Simulation summary

Q: What does hybrid DFT (HSE06) give for a molybdenum atom occupying a titanium lattice site in rutile TiO2 (charge -1, spin 3/2, about D2h symmetry, nucleus: Mo with 6 O at 2.05 to 2.06 Å, part of the defect and with the most spin) (remark: transition-metal guests' couplings missed their lab check; the orbital term is left out, and may be large)?
A: The A_iso(⁹⁵Mo) is 78.6 MHz and the molybdenum-95 axial hyperfine coupling b (A∥ = a + 2b) is 1.15 MHz.